At the HSE06 level, an N vacancy near the interface of SiO2 on GaN(1-100) (1.8 Å into the GaN from interface 2, at a site bonded to 4 Ga) (remark: one site in one model; the defect moves or rebonds away from this site; a charge may be bound only by the small cell; this method missed its lab check) shows a (+2/+1) charge transition level above the VBM of GaN of 0.40 eV, an E_CBM(GaN) − ε(+2/+1) of 2.81 eV, a thermodynamic charge-state transition energy (+2/+1) measured from the valence band top of amorphous SiO₂ of 1.67 eV and an Ec − E(+2/+1), amorphous SiO₂ of 5.80 eV.